InSbTe₃ (Pnma) was studied in r2SCAN+rVV10, where its electron mass (along b) equals 0.25 m_e, its electron mass (along c) equals 0.44 m_e and its electron mass (along a) equals 0.55 m_e.

Within HSE, TiSnS₂ (R3̄m) is found to have a calculated band gap of 0.00 eV.

Within r²SCAN, Sc₂Pt₅Al (Pbam) is found to have a resistivity times mean free path along worst axis of 22.7 ×10⁻¹⁶ Ω m².

MgCN₂ (I4̄2d) was studied in r2SCAN shifted to the HSE06 gap, where its refractive index at long wavelengths equals 1.72, its electronic permittivity equals 2.95, its refractive index at 589 nm equals 1.75, its birefringence at long wavelengths equals 0.420, its birefringence at 589 nm equals 0.449 and its Abbe number equals 38.